Computed values

We ran r2SCAN+D3(BJ)-ATM on hexagonal Y2O3 (P-3m1, No. 164) and found that its CBM effective mass is 0.80 m_0.
We ran LDA on a sheet of AlIn5Te3Se3 (remark: doubtful: it includes the strain energy of another functional's geometry) and found that its formation enthalpy is -0.34 eV per atom.
We ran PBE+D3(BJ) on Mo3Se2S4 (P1) and found that its theoretical density is 5.857 g cm⁻³, its mean NN distance is 2.426 Å, its lattice parameter a is 5.527 Å, its b is 5.529 Å, its lattice constant c is 6.403 Å and its mean bond length at the Se site for 3-fold coordination is 2.529 Å.
We ran rev-vdW-DF2 on wurtzite-derived Zn3MoN4 and found that its formation enthalpy is -0.34 eV per atom.
When a neutral boron antisite on the phosphorus site (site 2 of 2) in BP (P-6m2, No. 187) (36-atom cell, P-rich) is calculated with LDA (remark: doubtful: it includes the strain energy of another functional's geometry), the formation energy E_f is 2.17 eV.
We ran r2SCAN on PdAu2 (I4/mmm, No. 139) and found that its cell volume per atom is 16.6 A^3/atom.
When the (1 0 0) Na2HgO2 surface (I4/mmm, No. 139) (5.2 Å film) is calculated with PBE, the valence band maximum below the vacuum level is 3.42 eV.
We ran PBEsol on the (11-20) surface of AlB2-type MgB2 (P6/mmm) (4.6 Å film) and found that its electron work function is 4.35 eV.